Computed values

r2SCAN on HSE06 geometries gives the Sc-As pair (ScGa–AsN) in α-gallium nitride (charge +2, spin 1, about Cs symmetry, nucleus: Ga with 4 N at 1.95 to 1.96 Å, 3.51 Å from the atom with the most spin) (remark: the isotropic part lacks core polarization; in a test radical the isotropic part was over 25% off the all-electron value) an isotropic ⁶⁹Ga hyperfine coupling a of -13.4 MHz and an axial ⁶⁹Ga hyperfine coupling b (A∥ = a + 2b) of -0.44 MHz.